DD-r²SCAN gives Pt on Si's site next to interstitial C in diamond cubic Si (Fd-3m) (net spin 0 μB at charge 0 and 1 μB at charge -1, in a metastable form at charge 0) (remark: the same atoms are lower as another defect; a lower electronic state was found; the carrier changes its orbital on the way; such barriers missed their lab check, and real ones can be far lower) a Marcus capture barrier (electron capture at charge 0) of 0.12 eV and a Marcus capture barrier (hole capture at charge -1) of 0.01 eV. HSE predicts that titanium-site palladium (PdTi) in antiferrodistortive strontium titanate (net spin moment: 0 μB for charge 0, 1 μB for charge -1) (remark: the carrier changes its orbital on the way; depends on the cell's size; may include a distortion of the host itself; such barriers missed their lab check, and real ones can be far lower) has a Marcus capture barrier (electron capture at charge 0) of 0.00 eV, a classical capture barrier from the configuration-coordinate curves (hole capture at charge -1) of 0.26 eV and a Marcus capture barrier (hole capture at charge -1) of 0.21 eV.